Relaxed structures from a DFT study of Ba on Hf's site next to interstitial Li in HfO2 (P21/c)

They can include metastable forms, forms that only their symmetry keeps from distorting, and reference structures, such as a clean host or a free molecule. Many lattices were held, and may come from another functional. Learned potentials proposed many of the starting structures, and made any amorphous part.

A supercell with the defect (1 Ba, 47 Hf, 1 Li and 96 O atoms, charge -1), relaxed in r2SCAN:
145
Lattice="-4.2489 10.3633 -5.2169 4.2489 10.3633 5.2169 11.0918 -5.1816 -5.2374" pbc="T T T"
Hf 7.756 5.411 -8.94
O 6.157 6.497 -7.969
O 6.718 3.864 -7.749
O 6.625 9.025 -7.734
O 8.455 11.261 -7.062
O 3.358 6.003 -7
O 8.477 6.066 -7.035
Hf 5.112 4.937 -6.768
O 8.585 0.871 -6.738
Hf 5.073 10.149 -6.743
Hf 7.303 2.339 -6.309
Hf 2.194 7.544 -6.31
Hf 7.266 7.554 -6.331
O 3.944 3.421 -6.054
O 3.922 8.599 -6.068
O -1.115 8.662 -6.136
O 9.026 3.47 -6.032
O 8.848 8.729 -6.028
O 8.956 -1.738 -5.938
O 10.739 11.744 -5.53
O 10.817 -3.867 -5.415
O 5.727 1.23 -5.285
O 10.905 1.286 -5.284
O 0.606 6.437 -5.319
O 5.706 6.419 -5.348
O 10.831 6.358 -5.338
O 0.619 11.637 -5.317
O 5.725 11.62 -5.342
O 6.229 3.918 -5.13
O 1.164 9.138 -5.131
O 6.184 9.107 -5.117
O 2.916 6.923 -4.414
O 8.005 6.881 -4.435
O -2.18 12.13 -4.402
O 2.931 12.1 -4.416
O 8.041 12.081 -4.416
O 7.995 1.796 -4.322
Hf -0.423 8.038 -4.162
Hf 4.65 7.967 -4.152
Hf 9.694 7.952 -4.158
Hf 9.739 -2.379 -4.108
Hf 4.667 2.806 -4.142
Hf 9.757 2.806 -4.135
Hf 9.811 13.118 -4.135
Hf -0.428 13.188 -4.13
Hf 4.656 13.165 -4.143
Ba 12.2 10.397 -3.843
Hf 6.868 0.224 -3.694
Hf 11.979 0.235 -3.696
Hf 1.763 5.383 -3.677
Hf 6.857 5.375 -3.713
Hf 11.976 5.375 -3.732
Hf 1.772 10.588 -3.7
Hf 6.868 10.568 -3.723
Hf 6.883 15.722 -3.679
O 3.535 4.359 -3.46
O -1.557 9.622 -3.458
O 8.582 -0.85 -3.421
O 8.595 4.328 -3.431
O 3.49 9.493 -3.448
O 8.563 9.494 -3.439
O 8.599 14.64 -3.416
O 3.488 14.676 -3.411
O 5.302 11.696 -2.751
O 10.381 1.326 -2.723
O 5.3 1.356 -2.712
O 10.406 6.424 -2.743
O 0.154 6.492 -2.709
O 5.317 6.516 -2.742
O 0.201 11.711 -2.712
O 5.301 16.871 -2.712
O 10.295 11.774 -2.609
O 0.702 14.224 -2.559
O 5.796 -1.339 -2.507
O 5.81 3.848 -2.514
O 10.906 3.824 -2.514
O 0.702 9.034 -2.494
O 5.791 9.012 -2.513
O 5.791 14.194 -2.51
O 0.96 3.89 -2.426
O 10.707 8.843 -2.433
O 7.58 0.832 -1.767
O 2.514 0.872 -1.817
O 7.611 6.037 -1.805
O 2.545 6.1 -1.825
O 12.759 6.119 -1.84
O 7.579 11.181 -1.8
O 2.55 11.25 -1.843
O 2.49 16.409 -1.774
Hf 4.238 10.125 -1.561
Hf 4.267 -0.187 -1.536
Hf 4.247 4.989 -1.547
Hf 9.329 4.952 -1.545
Hf -0.905 10.132 -1.523
Hf 9.342 10.151 -1.539
Hf -0.925 15.329 -1.549
Hf 4.227 15.349 -1.54
Hf -0.833 4.978 -1.409
Hf 1.408 2.396 -1.09
Hf 6.439 2.383 -1.093
Hf 11.539 2.377 -1.087
Hf 1.338 7.566 -1.082
Hf 6.456 7.56 -1.095
Hf 1.28 12.707 -1.117
Hf 6.488 12.726 -1.131
Hf 1.353 17.968 -1.106
Hf 11.441 7.531 -1.041
O 8.168 3.436 -0.83
O 3.117 3.468 -0.8
O 13.211 3.511 -0.789
O 8.154 8.633 -0.798
O 3.046 8.665 -0.806
O 2.958 13.918 -0.744
O 4.932 11.573 -0.167
O 4.887 6.443 -0.143
O 9.941 6.415 -0.099
O 0.026 14.048 -0.13
O 0.226 3.929 0.138
O 5.399 3.941 0.088
O 10.466 3.923 0.101
O 0.269 9.078 0.118
O 5.372 9.097 0.107
O 10.467 9.095 0.134
O 5.374 14.293 0.059
O 0.232 19.529 0.089
O 2.105 12.005 0.725
O 2.114 6.875 0.787
O 7.178 6.918 0.825
O 12.269 6.876 0.843
O 7.164 12.127 0.814
O 2.063 17.654 0.772
Hf 3.889 13.08 0.927
Hf 3.804 7.981 1.074
Hf 8.893 7.997 1.097
Hf 6.004 5.398 1.51
Hf 6.032 10.572 1.511
O 2.599 4.306 1.798
O 2.599 9.448 1.838
O 7.758 9.548 1.756
O 2.896 14.184 2.185
O 4.458 6.515 2.433
O 4.418 11.712 2.478
O 4.939 9.054 2.706
Li 2.883 12.659 3.304
Hf 3.357 10.077 3.714
